Calculated properties

compound & system & functional & remark & result \\
\hline
GaN (gallium nitride) & Na at the Ga position, charge 0, spin 1, about Cs symmetry, nucleus: Ga with 4 N at 1.93 to 1.96 Å, 1.96 Å from the atom with the most spin, mean of 2 alike & DD-PBE0 on HSE06 geometries & the isotropic part lacks core polarization & isotropic ⁶⁹Ga hyperfine coupling a -44.3 MHz; axial ⁶⁹Ga hyperfine coupling b (A∥ = a + 2b) 1.22 MHz \\
a-SiO$_{2}$ slab with 4.1 surface OH per nm² & reaction MoF6 → MoF5* + F* at a full inhibitor layer of bis(dimethylamino)dimethylsilane (bound by SiMe2(NMe2)2 + H* → SiC4H12N* + C2H7N; 2.1 per nm²), surface cell area 1.45 nm² & r2SCAN+rVV10 & not checked against measurements; a product has no bond to the surface, and might desorb; one patch of a glass that a learned potential made; the slab has a lower form & reaction energy (from the separated reactants to the adsorbed products) -0.81 eV \\
the gas-phase dissociative ionization e⁻ + TaF2(OH) → TaF2⁺ + OH + 2 e⁻ & - & PBE0-D3(BJ)//ωB97X-D3(BJ) & not checked against measurements & thermochemical threshold energy at 0 K 13.42 eV \\
interstitial O in amorphous InGaZnO4 (cooled at 270 K/ps) & at a site where it rests at charge 0 as a peroxide ion, with O bonded to Zn at 1.91 Å, Ga at 2.05 Å, and O bonded to Ga at 1.98 Å, Zn at 1.99 Å & HISS & a learned potential made the glass; not checked against measurements, and a related check on crystals missed; a single hole may be bound too weakly; one site in one model & effective correlation energy U 0.08 eV \\
O_Si defect 0.3 Å beneath the Ni/Si-terminated (111) surface of NiSi & c > a > b cell setting, O does not stay on the site when relaxed & BEEF-vdW on rescaled rev-vdW-DF2 geometries & the same calculation in rev-vdW-DF2 missed its lab check on pure metals & substitution energy (O taken from gaseous H2O minus H2, Si returned to solid Si) 0.14 eV \\
V + Br system (two neutral atoms in free space) & μ < 0 if Br is δ−, lowest-energy electronic solution found & scalar-relativistic r2SCAN & - & dipole moment (0.6 Å apart) 2.29 D; dipole moment (0.7 Å apart) 2.00 D; dipole moment (0.8 Å apart) 0.01 D; dipole moment (0.9 Å apart) 0.97 D; dipole moment (1 Å apart) 0.14 D; dipole moment (1.1 Å apart) 0.67 D \\
gas-phase reaction Si(CH3)3(OCH3) + HOSiH2OSiH2OH → Si(CH3)3(OSiH2OSiH2OH) + CH3OH & second reactant: a molecular model of a pair of neighbouring silanols; surface modeled: silica & PBE0-D3(BJ)//ωB97X-D3(BJ) & not checked against measurements & reaction enthalpy at 298 K -23.9 kJ/mol \\
bare Mo(110) & reaction [C5H14NSi]* + Mo(MeCp)(CO)2(NO) → MeCp* + [C5H14NSi]Mo(CO)2(NO)* (Mo(MeCp)(CO)2(NO) = dicarbonyl(methylcyclopentadienyl)(nitrosyl)molybdenum) at a full inhibitor layer of (dimethylamino)trimethylsilane (bound by SiMe3(NMe2) → SiC5H14N* + ½ H2; 2.0 per nm²), 1.54 nm² cell, gas at 10 Pa & transition-state theory on optB88-vdW//r2SCAN+rVV10 & not checked against measurements; from a constrained structure, not a true saddle; with estimated vibrations & log10 of the rate constant of the reaction from the adsorbed state in s⁻¹ (250 °C) -11.4 \\